Simulation summary

- Fe<sub>2</sub>Pd<sub>5</sub> [C2/c, no. 15]: MACE-MPA-0 (machine-learned potential) (remark: without LO-TO splitting) top optical phonon 217 cm-1
- Ru2NiGeSi2 [P4/mmm]: optB86b-vdW bulk modulus 216 GPa
- Nb<sub>2</sub>Co [P-3m1, no. 164], (0001) biaxial strain, ε<sub>∥</sub> = -3%, ε<sub>⊥</sub> = 0: DFT (r2SCAN) computed band gap 0.00 eV
- SrAl<sub>2</sub>PtO<sub>6</sub> [R-3, no. 148]: DFT (PBEsol) elastic constant C13 47.33 GPa, elastic constant C33 184.7 GPa, elastic constant C44 29.63 GPa, median energy of the optical transitions 7.598 eV, Poisson's ratio (Hill average) 0.285, longitudinal speed of sound in a polycrystal 5.990 km/s
- CsAgC2 [P42/mmc]: DFT (LDA) (remark: doubtful: it relaxed to a cell whose proportions differ from the given one's by over 8%) computed band gap 2.11 eV
- YRh3B2 [P6/mmm]: vdW-DF2 density of states within about 0.2 eV of the Fermi level 0.412 states/eV per atom
- divanadium carbide [P-3m1, no. 164], same cell size and shape as Ta<sub>2</sub>C: SevenNet-l3i5 (machine-learned potential) lowest optical phonon at the zone centre (negative if imaginary) 185.1 cm⁻¹
- AgGaSTe [Ima2, no. 46], pressure: 4.5 GPa: LAK volume 23.6 Å³/atom